According to r2SCAN+SOC, P_As (next to 6 Hf) in Hf3ZrBi2As2 in P3m1, trigonal (site fraction 1/8) (remark: doubtful: it includes the strain energy of another functional's geometry) has a substitution energy of -0.8 eV. At the HISS level, neutral V_F in K2NiF6 (potassium hexafluoronickelate(IV)) in Fm-3m, cubic (periodic cell with 36 atoms) shows a calculated widest gap near the Fermi level of 4.301 eV, a calculated gap between filled and empty levels of 4.301 eV, a net spin moment of the cell of 1 μB and a largest spin moment on one atom of 0.842 μB. At the vdW-DF3-opt2 level, the (110) surface of TaMoNiAl in F-43m, cubic (10.8 Å slab) (remark: doubtful: it includes the strain energy of another functional's geometry) shows a surface energy of 2.4 J/m2. According to r2SCAN+rVV10, the (100) surface of V2MoO6 in P42/mnm (9.3 Å film) has a work function of 5.9 eV. At the HSE06 level, InGaAl4Sb4As2 in Cm, monoclinic shows an energy of mixing from InGaAl4Sb6 and InGaAl4As6 in the Cm structure of 32.34 meV/atom. According to HSE06, ScCuSe2 in P3m1 has a bulk modulus of 70 GPa. According to PBEsol, the (10-10) surface of UPtSn in P-62m, hexagonal (12.6 Å slab) has a surface energy of 1.4 J/m2. According to PBEsol, PtCu2Al in I-4m2, tetragonal has a density of states within about 0.4 eV of the Fermi level of 0.343 states/eV per atom. At the HSE06 level, neutral Sb_i in La2Pd4AuSb3 in P-4m2, tetragonal (pure-element reservoirs, 30-atom supercell) (remark: doubtful: it includes the strain energy of another functional's geometry) shows a defect formation energy of 2.2 eV. At the SevenNet-l3i5+D3(BJ) (machine-learned potential) level, ZnCdHg8S4Se6 in C222, orthorhombic shows a highest zone-centre vibration of the computed cell of 275.7 cm⁻¹ and an energy of mixing from CdHg4S2Se3 and ZnHg4S2Se3 in the I-4m2 structure of -2.861 meV/atom. According to r2SCAN, PbPo (lead polonide) in Fm-3m, cubic has an energy of formation of -0.4 eV/atom. At the HSE06 level, neutral V_Sc (site 2 of 2) in Sc4TiN5 in I4/mmm, tetragonal (pure-element reservoirs, 50-atom supercell) (remark: doubtful: it includes the strain energy of another functional's geometry) shows a defect formation energy of 5.6 eV. According to LDA, a nanosheet of HfSn2Se6 has an electron affinity of 6.2 eV. At the r2SCAN+D3(BJ)-ATM level, the (001) surface of Ti2Rh in I4/mmm, tetragonal (9.7 Å slab) shows a work function of 4.2 eV. At the PET-OMat-S (machine-learned potential) level, Sr6Cu5AgZn6 in P-6 shows a volume of 23 Å³/atom. At the PBEsol level, Ti5Te in Cmmm shows a density of states within about 0.2 eV of the Fermi level of 1.331 states/eV per atom, a shear modulus (Hill average) of 33.89 GPa, a Young's modulus (Hill average) of 92.87 GPa, a Poisson's ratio (Hill average) of 0.370, a longitudinal speed of sound in a polycrystal of 5.260 km/s and a transverse speed of sound in a polycrystal of 2.388 km/s. According to HISS, the (11-20) surface of CaZnAsH in R-3m, rhombohedral (10.2 Å slab) (remark: doubtful: it includes the strain energy of another functional's geometry) has a surface energy of 0.7 J/m2. At the PBEsol level, the (010) surface of Co3NiCu3 in Imm2, orthorhombic (3.5 Å slab) shows a net moment of 0.9 μB/atom. At the rMGGAC level, W_Nb (site 1 of 2) in NbSe2 (niobium diselenide) in P63/mmc, hexagonal (25% W doping) shows a density of states within about 0.4 eV of the Fermi level of 0.562 states/eV per atom. According to r2SCAN, the (11-20) surface of dhcp iron monohydride in P63/mmc, hexagonal (3.9 Å slab) has a work function of 3.6 eV. At the r2SCAN level, Y4ScP5 in I4/m, tetragonal shows a lattice constant a of 8.874 Å and a lattice constant c of 5.625 Å. At the TASK level, the (100) surface of AlB2As3 in I-4m2, tetragonal (3.5 Å slab) shows an ionization energy of 4.8 eV. At the MS-B86bl level, TaAs (tantalum arsenide) in Cmcm, orthorhombic shows a density of states within about 0.4 eV of the Fermi level of 0.469 states/eV per atom. According to r2SCAN+D3(BJ)-ATM+SOC, HfNbAg in P4/nmm has a volume of 19 Å³/atom.